Calculations on AgCuCdSnSe₄ (I4̄) with PBE0 yield a theoretical widest gap near the Fermi level of 1.360 eV and a theoretical gap between filled and empty levels of 1.360 eV. Calculations on a neutral Se-on-Pb antisite (site 5 of 5) in Pb4Se3Te (C2/m) (32-atom cell) with HSE06 yield a theoretical widest gap near the Fermi level of 0.739 eV and a theoretical gap between filled and empty levels of 0.739 eV. With HSE06, we obtain for a Se-for-S substitution (Se_S) in anhydrous magnesium sulfate (I4̄) (1 out of 4) a theoretical widest gap near the Fermi level of 6.710 eV and a theoretical gap between filled and empty levels of 6.710 eV. With vdW-DF2, we obtain for LiAgAl2Se4 (I-42m) a theoretical widest gap near the Fermi level of 1.127 eV and a theoretical gap between filled and empty levels of 1.127 eV. Calculations on a Se-for-I substitution (Se_I) in Cu₂HgBr₃I (P1) (1 out of 5) with DD-RSH-CAM (remark: doubtful) yield a theoretical widest gap near the Fermi level of 2.292 eV and a theoretical gap between filled and empty levels of 2.292 eV. With HSE06, we obtain for an Ag-for-Ti substitution (Ag_Ti) in tetragonal lead(II) titanate (P4mm) (1 out of 8) a theoretical widest gap near the Fermi level of 1.992 eV and a theoretical gap between filled and empty levels of 0.000 eV. With HISS, we obtain for a Cl-for-O substitution (Cl_O) in Ba₂MgB₂O₆ (R3̄m) (1 out of 24) a theoretical widest gap near the Fermi level of 3.412 eV, a theoretical gap between filled and empty levels of 3.334 eV, a net spin moment of the cell of 1 μB and a largest spin moment on one atom of 0.153 μB. Calculations on a S-for-O substitution (S_O) (site 1 of 4) in potassium pentavanadate (P31m) (1 out of 28) with GW (G₀W₀@HSE06) yield a theoretical widest gap near the Fermi level of 4.350 eV and a theoretical gap between filled and empty levels of 4.350 eV.